First-principles data

| Compound | Symmetry | Theory | Remark | ΔE_mix vs. Pm-3m CsCl and Pm-3m CsI [meV atom⁻¹] |
|---|---|---|---|---|
| ordered CsI0.5Cl0.5 | P4/mmm, #123 | GGA-PBEsol | doubtful: the cell and its end members may not have kept one structure | 44.17 |